{"compound": "NaCdP", "space_group": "#62", "method": "r²SCAN", "shear modulus [GPa]": 27, "Young's modulus [GPa]": 68}
{"compound": "Ca4GeI4", "space_group": "C2/m", "method": "r2SCAN+rVV10", "shear modulus [GPa]": 15, "Young's modulus [GPa]": 37}
{"compound": "Y3Si2", "space_group": "#186", "method": "r²SCAN", "shear modulus [GPa]": 51, "Young's modulus [GPa]": 124}
{"compound": "AcCo2Si2", "space_group": "P21/c", "method": "r²SCAN", "shear modulus [GPa]": 54, "Young's modulus [GPa]": 142}
{"compound": "BaZr4N5", "space_group": "#12", "method": "r²SCAN", "shear modulus [GPa]": 86, "Young's modulus [GPa]": 201}
{"compound": "ZnAlSiN3", "space_group": "#122", "method": "r2SCAN+rVV10", "shear modulus [GPa]": 130, "Young's modulus [GPa]": 325}
{"compound": "AlZr3Si2Se3", "space_group": "#11", "method": "r²SCAN", "shear modulus [GPa]": 74, "Young's modulus [GPa]": 180}
{"compound": "Ta", "space_group": "#10", "method": "PBEsol", "shear modulus [GPa]": 57, "Young's modulus [GPa]": 156, "expt.": "Ta (bcc (A2), Im-3m): shear modulus = 69 GPa; Ta (bcc, Im-3m): Young's modulus = 185.7 GPa (polycrystal, 298 K)"}
{"compound": "Co3V8O24", "space_group": "#2", "method": "r2SCAN+U", "shear modulus [GPa]": 36, "Young's modulus [GPa]": 87}
{"compound": "TiWO5", "space_group": "#85", "method": "r²SCAN", "shear modulus [GPa]": 39, "Young's modulus [GPa]": 84}
{"compound": "KCa8Cu7F32", "space_group": "Cmmm", "method": "r2SCAN+U", "shear modulus [GPa]": 28, "Young's modulus [GPa]": 73}
{"compound": "SrScIr", "space_group": "#129", "method": "r²SCAN", "shear modulus [GPa]": 25, "Young's modulus [GPa]": 64}